gas-phase dissociation AlCl2(Me-amd) → AlCl(Me-amd) + Cl, Me-amd: N,N'-dimethylacetamidinato by r2SCAN-D4//ωB97X-D3(BJ) (remark: not checked against measurements) -> bond cleavage energy at 0 K 5.25 eV
pristine Mo(110), Mo(CO)6 adsorbed on a full inhibitor layer of butanethiol (bound by BuSH → C4H9S* + ½ H2; 5.9 per nm²), less one molecule per cell,, 1.54 nm² of surface per supercell by r2SCAN+rVV10 (remark: not checked against measurements) -> molecular adsorption energy (negative if bound) -0.51 eV
O_Se–V_Se complex with the vacancy across the layer in free-standing monolayer 2H-WSe2 by r2SCAN+rVV10 (remark: not checked against measurements) -> binding energy of the complex for neutral defects (energy cost of separating the pair) 0.18 eV
reduced-density amorphous InGaZnO4 (ρ = 4.75 g cm⁻³), In atom (bonded to 5 O at 2.07 to 2.30 Å), quenched sample no. 5, free of defects by LAK on r2SCAN geometries (remark: such values missed their lab check, which had only other elements; a learned potential made the glass) -> ¹¹⁵In C_Q -206 MHz
HfO2/SiO2 on Si(110), Si dangling bond (backed by three Si, a centre of the Pb family) near the interface, 0.9 Å into the Si from interface 4, the lower (110) face of Si against SiO2 by r²SCAN (remark: one site in one model; one charge is only metastable; the same calculation in HSE06 failed its lab check) -> energy of the +1/0 charge transition level above the valence-band maximum of silicon -0.06 eV
α-cristobalite SiO2(101) surface with a single-silanol density of 4.9 nm⁻², reaction Ga-O-H* + Hf(NMe2)4 → Ga-O-Hf(NMe2)3* + HNMe2 (next cycle's ligand exchange; following O-H* + GaMe3 → O-GaMe2* + CH4 and then O-GaMe2* + H2O → O-GaMe(OH)* + CH4 and then O-GaMe(OH)* + H2O → O-Ga(OH)2* + CH4; the grafted Ga is bonded to one O and one OH of the surface), slab model with a 1.63 nm² lateral cell by r2SCAN+rVV10 (remark: not checked against measurements) -> ΔE_rxn from the separated reactants to the separated products, at the most favourable site found -1.71 eV
monoclinic (P21/c) ZrO2 with Mg on 9.38% of the cation sites and compensating vacancies on 4.69% of the O sites, stress-free, one quasi-random Zr29Mg3O61 cell by r2SCAN+rVV10 -> angle between the a and c axes of the monoclinic cell (β) 99.2 deg, volume per cation 34.84 Å^3
an O vacancy near the interface of amorphous ZrO2 on amorphous Al2O3, 0.1 Å into the amorphous Al2O3 from interface 1, total charge 0, reaction: the O vacancy + H2 → 2 H on its cations by r2SCAN+rVV10 (remark: one path at one site in one model; the start was held apart, and is no minimum; the H2 is bound to the site; not checked against measurements) -> total-energy change from initial to final state -1.36 eV
Mo((CH3)3CNH2)(NH2) adsorbed on Mo/N-terminated β-Mo2N(001) by RPBE//rev-vdW-DF2 (remark: the same calculation in rev-vdW-DF2 missed its lab check) -> E_f (vs. Mo(s), CH4(g), NH3(g), H2(g)) 3.59 eV
bare Cu(111), reaction HfCl4 → HfCl3* + Cl* at a full inhibitor layer of pyridine (bound by pyridine → C5H4N* + ½ H2; 4.7 per nm²), 1.48 nm² cell by optB88-vdW//r2SCAN+rVV10 (remark: not checked against measurements; the inhibitors move aside, over an unknown barrier) -> TS energy relative to separated reactants 0.66 eV, activation barrier from the adsorbed state 1.15 eV, change in transition-state energy due to the inhibitor (inhibited − uninhibited, most favorable site on each) 1.36 eV, energy change of reaction from isolated reactants to adsorbed products 0.53 eV
gas-phase reaction TeMe(NHMe) → TeMe + NHMe by PBE0-D3(BJ) (remark: not checked against measurements; spin-orbit coupling is treated only roughly) -> bond-breaking enthalpy at 298 K 185.7 kJ mol⁻¹, entropy of reaction at 298 K and 1 bar 158 J/(mol K)
monoclinic HfO2, Sr dopant on a Hf site, M_tot = 0 μ_B at q = 0, M_tot = 1 μ_B at q = -1, metastable state at q = 0 by HSE (remark: one charge is never the lowest (negative U); the host also self-traps holes; such energies were too low in their lab check) -> vertical photoionization energy for hole emission from charge state 0 5.46 eV
gas-phase dissociative ionization e⁻ + InMe(OSiH3) → InMe⁺ + SiH3O + 2 e⁻ by ωB97M-V//ωB97X-D3(BJ) (remark: not checked against measurements) -> 0 K thermochemical limit for the reaction 10.12 eV
Ru2Si [Pnma], randomly placed Ru atoms on Si sites, 19% of Si sites, equivalent to 6.2 per 100 total lattice sites by GGA-PBEsol -> smallest nearest-neighbour separation between silicon atoms 3.09 angstrom, minimum Si–Ru nearest-neighbor distance 2.37 angstrom, smallest nearest-neighbour separation between ruthenium atoms 2.45 angstrom
antiferrodistortive SrTiO3, Al dopant on a Ti site, charge 0, spin 1/2, about C1 symmetry, nucleus: Ti with 6 O at 1.82 to 2.16 Å, 2.16 Å from the atom with the most spin by PBEsol on HSE06 geometries (remark: this charge is never the stable one; some of the distortion may be the host's own; the sign means little, as η is near 1) -> e²qQ/h of ⁴⁷Ti 8.24 MHz
Hf in place of Zr at the 180° domain wall on (100) in polar orthorhombic (Pca21) ZrO2, with the tetragonal pattern reversed and the polar layers in register, charge 0, defect at (0, 0, 0) of the non-polar parent's cell, one defect per 51 Å² of wall by PBEsol on r2SCAN+rVV10 geometries (remark: not checked against measurements) -> domain-wall binding energy of the defect (positive = bound) 0.003 eV, absolute value of the defect energy difference between the two domains 0.000 eV
clean α-Al2O3(0001), C atom (in C3H5O2; bonded to 2 O and C) of reacted EtCOOH (split into C3H5O2 (on Al) and H (on O)), coverage = 0.73/nm2 by r2SCAN+rVV10 (remark: other products may be lower) -> length of the shortest carbon–oxygen bond 1.24 angstrom, longest C–O bond 1.30 angstrom, d_C-C 1.50 angstrom, vertical distance above the highest heavy atom of the adsorbate-free surface 2.9 angstrom
C in place of one Si atom in the top plane of the Si/Ti-terminated C54-TiSi2(131) surface, lattice parameters a < b < c, C moves off the lattice site on relaxation by r2SCAN+rVV10 on rescaled rev-vdW-DF2 geometries (remark: the same calculation in rev-vdW-DF2 missed its lab check on pure metals) -> substitution energy of C for Si (C referenced to gas-phase CH4 minus 2 H2, Si to solid Si) 3.01 eV, segregation energy ΔE_seg referenced to a like site 4.6 Å beneath the surface (negative values favour this site) -1.24 eV
Cl⁻ production by DEA to gas-phase IrCl(NH2) with Ir(NH2) as the neutral fragment by CCSD(T)//ωB97X-D3(BJ) (remark: not checked against measurements; a ground state's spin is unsure; spin-contaminated) -> 0 K thermochemical limit for the reaction 0.38 eV
Co(CH3CH(CH2)CH3)Cl adsorbed on Al/Co-terminated CoAl(110) by RPBE//rev-vdW-DF2 (remark: the same calculation in rev-vdW-DF2 missed its lab check; the program warned about an electronic state) -> E_f (vs. Co(s), CH4(g), HCl(g), H2(g)) 3.51 eV
amorphous phase of TiO2, one H2 molecule, most favorable site in one cell, center to nearest glass atom 2.49 Å before insertion, shortest contact after insertion 2.33 Å for H–O, no thermal motion by r2SCAN+rVV10 (remark: a learned potential made the glass) -> rigid-host harmonic ω_max of the guest 4310 cm^-1, 2nd largest harmonic wavenumber of the guest species with the host immobilized 570 cm^-1, harmonic vibrational frequency of the guest's 3rd highest mode with the glass atoms frozen 540 cm^-1, 4th highest guest harmonic frequency in the frozen-host approximation 500 cm^-1, 5th highest guest harmonic frequency in the frozen-host approximation 470 cm^-1, 6th highest guest harmonic frequency in the frozen-host approximation 390 cm^-1
H⁻ formation from gaseous SnH3F by electron-induced ion-pair dissociation, leaving SnH2F⁺ by CCSD(T)//ωB97X-D3(BJ) (remark: not checked against measurements) -> 0 K thermochemical limit for the reaction 10.54 eV
anatase-phase TiO2 in which 1 Al and 1 Ta replace Ti atoms in a cell of 8 formula units, fully optimized lattice, most stable atomic arrangement found by r2SCAN+rVV10 (remark: this method missed its lab check; these methods wrongly put other TiO2 phases below rutile) -> energy difference ΔE relative to the rutile structure -2.0 meV per formula unit
gaseous ZrCl2(NEt2)⁻, singlet, anion of: dichloro(diethylamido)zirconium by r2SCAN-D4//ωB97X-D3(BJ) -> relative electronic energy of the triplet (singlet = 0) 0.00 eV
β-Ga2O3(010), hydroxylated, terminal OH 5.8 nm⁻², bridging OH 5.8 nm⁻², reaction O-H* + SnMe(NMe2)3 → O-SnMe(NMe2)2* + HNMe2 (first ligand exchange), slab model with a 1.37 nm² lateral cell by rev-vdW-DF2//r2SCAN+rVV10 (remark: not checked against measurements) -> E_ads before reaction (negative = bound) -1.11 eV, reaction energy ΔE, separated reactants → separated products -0.66 eV, ΔE_rxn from the separated reactants to the separated products, at the most favourable site found -1.31 eV, reaction energy from separated reactants to adsorbed products, before desorption -1.55 eV, desorption energy E_des (gaseous product) 0.89 eV
one ruthenium atom incorporated on the titanium sublattice of Ti5Si3 at 3.8 Å below the Si/Ti-terminated (0001) face by rev-vdW-DF2 -> Ru z-coordinate relative to the top atoms of the clean slab (positive towards vacuum) -3.87 angstrom, distance of Ru from the ideal lattice position 0.02 angstrom, Ru–Ti NN distance 2.53 angstrom, Ru–Si NN distance 2.54 angstrom, Bader charge on Ru -0.92 e, greatest distance moved by a host atom 0.11 angstrom
(0001) LaF3 surface, reaction LaH3* → La vacancy + LaH3(g) at a top La atom (originally bonded to 9 F), periodic surface cell, 1.33 nm² in area by RPBE//r2SCAN+rVV10 (remark: not checked against measurements) -> E_des(etch product) 4.41 eV
reaction MoHCp2* → MoH(Cp)* + (Cp)* on Si-terminated hexagonal MoSi2(10-11) by optB88-vdW//rev-vdW-DF2 (remark: the same calculation in rev-vdW-DF2 missed its lab check; the surface itself rearranges; a stray imaginary mode, so a lower structure may lie near; no saddle was found on the path) -> energy barrier of the proposed pathway from the adsorbed reactant 0.11 eV
one Mn atom on a substrate-free 1H-WSe2 single layer with an isolated Se vacancy in the upper atomic plane of Se by HSE06+rVV10 on r2SCAN+rVV10 geometries (remark: the same calculation in r2SCAN+rVV10 missed its lab check) -> −ΔE_ads at the most stable site, relative to the free atom 3.01 eV, transition-state energy relative to the isolated atom, for passage through the sheet 1.47 eV, ΔE_min (ref. adatom on pristine sheet) -2.74 eV, ΔE_TS for passing through the sheet (ref. adatom on pristine sheet) 1.74 eV
clean AlN(10-10) surface, C atom (in C4H12NSi; bonded to 3 H and N; one of 2 alike) of reacted SiMe2(NMe2)2 (split into C4H12NSi (on Al and N) and C2H6N (on Al)), coverage = 1.08/nm2 by HSE06 ΔSCF on r2SCAN+rVV10 geometries (remark: its lab check passed, but had no case like this; other products may be lower) -> binding energy E_b of the carbon 1s level with respect to the vacuum level of the surface without adsorbates (calibrated to one measured line) 291.01 eV
Al in place of one Rh atom 0.2 Å below the Al/Rh-terminated RhAl(110) surface by rev-vdW-DF2 (remark: this method missed its lab check on pure metals; reference state: run without spin, though it may be magnetic) -> segregation energy ΔE_seg referenced to a like site 4.3 Å beneath the surface (negative values favour this site) -1.65 eV
cation–anion codoped Pca2₁ ZrO2 (Sc on 3.12% of cation sites, F on 1.56% of anion sites), stress-free, single Zr31ScO63F special quasirandom structure, collective polarization reversal through the nonpolar tetragonal intermediate by LDA (remark: not checked against measurements) -> ΔE_sw (switching barrier) 39.9 meV per formula unit, ΔE between final and initial polarization states, E_final − E_initial, with dopants kept on their original sites 3.6 meV per formula unit, half of the polarisation reversal 2P_s along the c-axis 54.9 μC/cm2